| compound | system | functional | remark | ⁶⁷Zn NQCC (C_Q) [MHz] |
|---|---|---|---|---|
| amorphous oxide with a metal composition of In:Ga:Zn = 1:3:2 | Zn atom (bonded to 4 O; to 5 O without the defect; 2.63 Å from the defect) at an O vacancy holding one H (charge +1; as H on metal; the missing O was bonded to 2 In, 1 Ga and 1 Zn; nearest metals Ga at 1.7 Å, In at 2.1 Å, In at 2.6 Å, Zn at 2.6 Å and Ga at 3.7 Å) | LAK on r2SCAN geometries | such values missed their lab check; a learned potential made the glass | 26.4 |